Calculated properties

Calculations on aqueous-phase [Hf(C6H4O2)(OH)(H2O)4]+ (pentagonal bipyramidal, singlet, ligand bound by 2 phenolic O; ligand, in any protonation state: catecholate) with ωB97M-V/SMD//B3LYP-D4 with no outer waters yield an orbital energy of the HOMO of -7.822 eV, a lowest unoccupied molecular orbital (LUMO) energy (state may be diffuse) of 0.481 eV, a ΔG_solv (implicit solvent) of -411.1 kJ mol⁻¹ and a dipole moment about the center of mass of 19.95 D. With LAK on r2SCAN geometries, we obtain for an In atom (bonded to 6 O; 3.70 Å from the defect) at an O vacancy holding two H (charge 0; as two H on metals; the missing O was bonded to 1 In, 1 Ga and 1 Zn; nearest metals Ga at 1.8 Å, Zn at 1.9 Å, In at 2.2 Å, Ga at 3.2 Å and Ga at 3.5 Å) in amorphous multicomponent oxide with In, Ga and Zn cations in a mole ratio of 3:2:1 (remark: such values missed their lab check, which had only other elements; a learned potential made the glass; the sign means little, as η is near 1) a ¹¹⁵In nuclear quadrupole coupling constant (C_Q) of 233 MHz. Calculations on a surface O atom (bonded to Al, and to Si of the adsorbate; level with the adsorbate-free surface's top heavy atom) beside the adsorbed product of the step O-H* + SiH3(NiPr2) → O-SiH3* + HNiPr2 on (10-10)-oriented AlN whose outermost Al atoms each carry one OH and whose outermost N atoms each carry one H (1.08 nm⁻² coverage) with r2SCAN on r2SCAN+rVV10 geometries (remark: the surface is metastable, as it has a lower form; the product may have lower forms) yield a ground-state Bader charge of O of -1.65 e and a q_Bader(O) with the core hole (hole charge included) of -0.92 e. With transition-state theory on rev-vdW-DF2//r2SCAN+rVV10, we obtain for the ligand transfer F* + SiHCl(CH3)2 → H* + SiFCl(CH3)2, which hands H to a top Al atom (originally bonded to 4 F and 2 O) on amorphous-state AlOF (cell area 1.39 nm²) (remark: r2SCAN+rVV10 missed its lab check on barriers; a lower path may exist; one site of one small amorphous model; the barrier may be largely the molecule's release from another site; the starting site has a lower form) a lg(r/s⁻¹) per free surface site at 150 °C, starting from the gas at a pressure of 1 Torr of -12.8, a lg(r/s⁻¹) per free surface site at 250 °C, starting from the gas at a pressure of 1 Torr of -10.4, a lg(r/s⁻¹) per free surface site at 350 °C, starting from the gas at a pressure of 1 Torr of -8.8, a log10 of the rate constant (s⁻¹) from the adsorbed state at 150 °C of -8.8, a log10 of the rate constant (s⁻¹) from the adsorbed state at 250 °C of -4.9 and a log10 of the rate constant (s⁻¹) from the adsorbed state at 350 °C of -2.3. With HSE06 on r2SCAN geometries, we obtain for an O atom (bonded to 4 Zn; 3.07 Å from the defect) at an O vacancy (charge 0; the missing O was bonded to 4 Zn; nearest metals Zn at 1.6 Å, Zn at 1.7 Å, Zn at 1.8 Å, Zn at 2.5 Å and In at 3.0 Å) in amorphous In-Zn mixed oxide with a molar In-to-Zn ratio of 1:5 (remark: such values missed their lab check; a learned potential made the glass; it may ionize in a larger cell) a C_Q(¹⁷O) of 4.20 MHz. With ωB97M-V//ωB97X-D3(BJ), we obtain for the gas-phase dissociative electron attachment e⁻ + IrCp(CO)(thf) → IrCp(CO)⁻ + THF (thf: tetrahydrofuran) (remark: not checked against measurements) a thermochemical threshold Eth(0 K) of -0.37 eV. With PBEsol, we obtain for the band of the C-H stretch of CH bonded to two C and Hf (5 modes per cell) at the reacting site after the step HfCp(NMe2)3 → Hf(C5H5)(NMe2)2* + NMe2* on clean Si(100)-p(2×2) with buckled dimers (simulation cell of 1.2 nm²) (remark: the product may have lower forms) an intensity-weighted mean harmonic frequency of 3053 cm⁻¹. With a mean-field microkinetic model on rev-vdW-DF2 (worse than guessing on published processes), we obtain for thermal ALD of Ru on Ru(10-11) from Ru(PhEt)(chd), then O2, then H2 (doses: 10 Pa for 2 s then 100 Pa for 10 s then 100 Pa for 10 s, with 5 s purges, PhEt: ethylbenzene, chd: 1,3-cyclohexadiene) (remark: this model missed its lab check; the model has no sink for the precursor's carbon, so any that stays limits growth; saturation is unsure, as dense layers rebuild the surface; self-limited growth) a net Ru deposition per ALD cycle at 200 °C of 2.5 atoms/nm², a net Ru deposition per ALD cycle at 300 °C of 1.9 atoms/nm² and a net Ru deposition per ALD cycle at 400 °C of 2.5 atoms/nm². Calculations on the aqueous conversion of [Co(C10H12N2O8)]⁻ (octahedral, singlet, ligand bound by 2 amine N and 4 carboxyl O) to [Co(C10H12N2O8)(H2O)]⁻ (octahedral, singlet, ligand bound by 2 amine N and 3 carboxyl O) (balanced by liquid water; ligand, in any protonation state: ethylenediaminetetraacetate) with LC-ωPBE-D3(BJ)/SMD//B3LYP-D4 with no outer waters (remark: not checked against measurements) yield a standard free energy change ΔG° at 25 °C of 36.9 kJ mol⁻¹. With r2SCAN molecular dynamics, we obtain for one impact of a neutral 15 eV Ar atom on uncovered GaN(10-10) substrate (normally incident, impact parameters 1.79 Å (N, at the top) and 1.80 Å (Ga, 0.3 Å below the top), 0 K, depth zero at the highest host atom, positive inward, negative outward) (remark: one trajectory, not a mean) a total kinetic energy of the slab atoms after 1.3 fs of 0.00 eV, a total kinetic energy of the slab atoms after 8.9 fs of 0.00 eV, a total kinetic energy of the slab atoms after 16.5 fs of 0.01 eV, a total kinetic energy of the slab atoms after 24.2 fs of 0.11 eV, a total kinetic energy of the slab atoms after 34.2 fs of 1.04 eV and a total kinetic energy of the slab atoms after 38.1 fs of 1.83 eV. Calculations on an H on metal at an O vacancy holding one H (charge -1; with two electrons trapped on metals) in amorphous multicomponent oxide with In, Ga and Zn cations in a mole ratio of 1:3:6 with r2SCAN (remark: such values missed their lab check, which had only other elements; a learned potential made the glass; some sites may ionize in a larger cell; some sites aren't minima in HSE06; some sites include a lasting rearrangement of the glass; most sites are probably less stable than at charge +1) yield a mean magnitude of the ²H quadrupolar coupling constant C_Q over 31 sites of 0.064 MHz, a ²H nuclear quadrupole coupling constant C_Q (absolute value, minimum over 31 sites) of 0.028 MHz, a largest absolute ²H quadrupole coupling constant C_Q among 31 sites of 0.096 MHz, a 1σ width of the distribution of ²H quadrupolar coupling (C_Q) magnitudes over 31 sites of 0.014 MHz, a size of the quadrupole coupling C_Q of ²H, mean over the 7 sites where it's bonded to 1 Ga and 1 Zn of 0.073 MHz and a size of the quadrupole coupling C_Q of ²H, mean over the 3 sites where it's bonded to 1 Ga and 2 Zn of 0.047 MHz. With harmonic transition-state theory on r2SCAN+rVV10//rev-vdW-DF2, we obtain for the reaction NH2* → NH* + H* on Sc/Si-terminated ScSi(010) (axes c < a < b) (remark: the same calculation in rev-vdW-DF2 missed its lab check on barriers) a log10(k1/s⁻¹), forward step, T = 200 °C of -6.8, a log10(k1/s⁻¹), forward step, T = 300 °C of -3.2, a log10(k1/s⁻¹), forward step, T = 400 °C of -0.7 and a log10 kb (s⁻¹ per site, unit coverages) at 300 °C of 1.2.